DFT results

compound & system & functional & remark & thermochemical threshold at 0 K [eV] \\
\hline
gas-phase dissociative electron attachment e⁻ + n-Si4H10 → SiH3SiHSiH2SiH3⁻ + H & parent molecule: tetrasilane & B2GP-PLYP-D3(BJ)//ωB97X-D3(BJ) & not checked against measurements & 1.39 \\
ion-pair production in the gas phase (e + GeFCl3 → GeFCl2⁺ + Cl⁻ + e) & - & CCSD(T)//ωB97X-D3(BJ) & not checked against measurements & 9.22 \\
gas-phase dissociative ionization e⁻ + NiCl2(SMe2) → NiCl2 + Me2S⁺ + 2 e⁻ & - & PBE0-D3(BJ)//ωB97X-D3(BJ) & not checked against measurements & 9.60 \\
neutral pyridine loss from gaseous SiH2(py) upon electron attachment to give SiH2⁻ & py: pyridine & PBE0-D3(BJ)//ωB97X-D3(BJ) & not checked against measurements & 0.21 \\
gas-phase dissociative electron attachment e⁻ + GaMe2(AsH3) → GaMe(AsH3) + CH3⁻ & - & PBE0-D3(BJ)//ωB97X-D3(BJ) & not checked against measurements & 1.66 \\
gas-phase dissociative ionization e⁻ + ZnEtI → ZnEt + I⁺ + 2 e⁻ & - & B2GP-PLYP-D3(BJ)//ωB97X-D3(BJ) & not checked against measurements & 13.68 \\
the gas-phase dissociative ionization e⁻ + VO(OH) → VO⁺ + OH + 2 e⁻ & - & CCSD(T)//ωB97X-D3(BJ) & not checked against measurements; some of this molecule's thresholds have a large triples correction & 11.83 \\
dissociative electron capture by gaseous WOBr to give WO + Br⁻ & - & r2SCAN-D4//ωB97X-D3(BJ) & not checked against measurements; a ground state's spin is unsure & 1.03 \\
gas-phase dissociative electron attachment e⁻ + AlH2(tBu) → AlH(tBu) + H⁻ & - & ωB97M-V//ωB97X-D3(BJ) & not checked against measurements & 2.85 \\
gas-phase dissociative electron attachment e⁻ + TeMe(SMe) → TeMe⁻ + SMe & - & r2SCAN-D4//ωB97X-D3(BJ) & not checked against measurements & 0.48 \\
gas-phase dissociative ionization e⁻ + BH2Et → BH2 + C2H5⁺ + 2 e⁻ & - & PBE0-D3(BJ)//ωB97X-D3(BJ) & not checked against measurements & 12.40 \\
ion-pair production in the gas phase (e + SiFCl2Br → SiFClBr⁺ + Cl⁻ + e) & - & CCSD(T)//ωB97X-D3(BJ) & not checked against measurements & 9.23 \\
ion-pair production in the gas phase (e + SnHBr → SnH⁺ + Br⁻ + e) & - & r2SCAN-D4//ωB97X-D3(BJ) & not checked against measurements & 7.53 \\
gas-phase dissociative ionization e⁻ + GaCl2(NMe3) → GaCl(NMe3) + Cl⁺ + 2 e⁻ & - & r2SCAN-D4//ωB97X-D3(BJ) & not checked against measurements & 15.90 \\
gas-phase dissociative ionization e⁻ + SiMeCl2 → SiCl2 + CH3⁺ + 2 e⁻ & - & B2GP-PLYP-D3(BJ)//ωB97X-D3(BJ) & not checked against measurements & 11.80 \\
dissociative electron capture by gaseous RuOF2 to give RuF2 + O⁻ & - & CCSD(T)//ωB97X-D3(BJ) & not checked against measurements; some of this molecule's thresholds have a large triples correction & 2.88 \\